formula	case	functional	remark	result
amorphous oxide with a metal composition of In:Ga:Zn = 3:1:1	Zn atom (with a share of the trapped electrons; neighbours O at 1.98, 2.02 and 2.06 Å; nearest metal In at 2.55 Å; 1.66 Å from the defect) at an O vacancy holding one H (charge -1; as H on metal; the missing O was bonded to 2 In and 2 Zn; nearest metals Zn at 1.7 Å, In at 1.9 Å, Zn at 2.2 Å, In at 2.4 Å and Zn at 3.3 Å)	HSE06 on r2SCAN geometries	such values missed their lab check; a learned potential made the glass; it may ionize in a larger cell; metals trap two of the electrons, and in HSE06 such forms are almost never as stable as charge +1	⁶⁷Zn quadrupolar coupling constant C_Q 12.5 MHz; quadrupole asymmetry parameter η 0.80
amorphous Si3N4 terminated with 4.3 F and 4.3 NH per nm²	C atom (bonded to 3 H and O) of intact adsorbed MeOH, coverage 0.86 per nm²	PBEsol ΔSCF on r2SCAN+rVV10 geometries	not checked against measurements; one small patch, and a learned potential made the glass; the surface is metastable, as it has a lower form	BE(C 1s) − BE(1s of C bonded to 3 H and O in gaseous MeOH) -0.41 eV
clean (110) surface of tantalum	C atom (bonded to H, N and C, and to Ta of the surface; C-N 1.45 Å, C-C 1.50 Å, C-surface Ta 2.35 Å) of intact adsorbed pyridine, coverage 0.81 per nm²	RPBE ΔSCF on r2SCAN+rVV10 geometries	its lab check passed, but had no case like this	BE(C 1s) relative to the Fermi edge with single-line experimental calibration 284.69 eV
pristine α-Al2O3(0001)	S atom (bonded to C, and to Al of the surface) of intact adsorbed COS, coverage 0.73 per nm²	HSE06 ΔSCF on r2SCAN+rVV10 geometries	its lab check passed, but had no case like this	BE(S 2p3/2) relative to E_vac of the surface prior to adsorption (single-line experimental calibration) 168.15 eV
the aqueous cleavage of the Si-O bond of SiF3-OHf(OH)3 (a cluster model of a silicate of Hf) by F⁻	3 further explicit waters, etchant at 1 mol/L, associative path	ωB97M-V/C-PCM//B3LYP-D4	this method missed its lab check; includes the metal's uptake of water; the metal may hold too few waters; forms with a further bridge, which can be much lower, were left out	G(reactant complex) − G(separated reactants) at 25 °C -77.9 kJ/mol; Gibbs free energy change at 25 °C from the separated reactants to transition state 1 (Si-F bond-forming step) -69.8 kJ/mol; free energy of intermediate 1 (adduct) at 25 °C with respect to the separated reactants -93.0 kJ/mol; free energy at 25 °C of the second activated complex (2 hydrogen transfers) relative to the sum of the individual reactant free energies -48.1 kJ/mol; Gibbs energy ΔG of the 2nd intermediate (addition complex) relative to the infinitely separated reactants at 25 °C -68.9 kJ/mol; Gibbs free energy change from the separate reactants to transition state 3 (forming the Si–O bond and transferring H) at 25 °C -48.5 kJ/mol
the aqueous cleavage of the Hf-N bond of HfF3-NHHf(OH)3 (a cluster model of the oxidised surface of a nitride of Hf) by H2O2 (keeping its O-O bond)	3 further explicit waters, etchant at 1 mol/L, a path on which the metal first binds the new group	ωB97M-V/SMD//B3LYP-D4	this method missed its lab check; includes the metal's uptake of water; the metal may hold too few waters; forms with a further bridge, which can be much lower, were left out	ΔE_elec of the reactant complex vs. separated reactants -267.7 kJ/mol; electronic energy of the Hf–O bond-forming first transition state with respect to the separated reactants -243.2 kJ/mol; first-intermediate electronic energy (after the metal binds a new group other than water, before bond cleavage) referenced to the reactants at infinite separation -269.4 kJ/mol; electronic energy of the second transition state (hydrogen transfer) with respect to the isolated reactants -264.8 kJ/mol; electronic energy of the second intermediate (bond intact, new non-water ligand on the metal) relative to separated reactants -291.1 kJ/mol; TS3 electronic energy (Hf-N bond breaks, vs. free reactants) -212.5 kJ/mol
MoF6 adsorbed on bare bixbyite In2O3(111)	coverage 0.56 per nm², intact	ωB97M-V//r2SCAN+rVV10	not checked against measurements; partly dissociated, with a bond stretched by over 18%; at best metastable, as a reacted form is lower in r2SCAN+rVV10; a bond of the surface opens	adsorption energy E_ads (negative = exothermic) -2.21 eV
amorphous SiO2 with 2.1 OSiMe3 and 2.1 OH per nm²	etch step (*O)3Si(OH) + HF(g) + H2O(g) → (*O)2SiF(OH) + *OH + H2O(g) (HF breaking the Si-O back bond, with H2O as the proton's relay), at the Si that starts bonded to O at 1.60, O at 1.61, O at 1.62 and O at 1.65 Å, whose 1.61 Å bond breaks, 1.45 nm² cell	HSE06-D3(BJ)//r2SCAN+rVV10 with a CCSD(T) cluster correction	not checked against measurements; one patch of a glass that a learned potential made; one site of one small amorphous model; the product is barely a minimum	E(adsorbed products) − E(separated reactants) 0.50 eV
Br-Si(100) surface (2×1, 1 Br on each dimer atom)	etch step (*Si)SiBr3 + Cl2(g) → *SiCl + SiBr3Cl(g) (Cl2 breaking the last Si-Si back bond; once the site has reacted with 2 Br2), 1.18 nm² cell	r2SCAN+rVV10	includes the strain of a crowded layer; may include the relief of strain in an etched pit	zero-point energy correction to the reaction energy from separated reactants to separated products 0.05 eV
neutral Os atom interacting with a neutral Ir atom in vacuum	lowest electronic state found, classical scattering by the repulsive part of the potential, by centre-of-mass energy	scalar-relativistic ωB97M-V	not checked against measurements	diffusion cross section at 100 eV 5.19 Å²; diffusion cross section at 300 eV 3.61 Å²; diffusion cross section at 1000 eV 2.21 Å²; diffusion cross section at 3000 eV 1.31 Å²
In2O3 (Ia-3) doped with iodine to 9.5×10²⁰ cm⁻³ (2.08% of the oxygen sites)	periodic array of neutral dopants, at the undoped r2SCAN lattice, no spin-orbit coupling	HSE06 on r2SCAN geometries	not checked against measurements	band velocity at the Fermi surface normalized to the undoped band's (corrected for the dopant array's band folding) 1.01; retained spectral weight (unfolded band, Fermi surface) 95 %; I character of the band at the Fermi surface 1.6 %; site-projected band weight at the Fermi surface (replaced atom, before doping) 1.0 %
gallium vacancy near the heterointerface of pseudomorphic Al0.5Ga0.5N grown on GaN(0001)	1.6 Å into the Al0.5Ga0.5N from interface 1, the Ga face, (0001), of GaN against Al0.5Ga0.5N, at a site bonded to 4 N	DFT-HSE06	one site in one model; the defect moves or rebonds away from this site; this method missed its lab check	trap energy ET − EV for the +3/0 transition, with respect to the GaN valence band 0.73 eV; Ec − E(+3/0), GaN 2.49 eV; trap energy ET − EV for the +3/0 transition, with respect to the Al0.5Ga0.5N valence band 1.05 eV; Ec − E(+3/0), Al0.5Ga0.5N 3.10 eV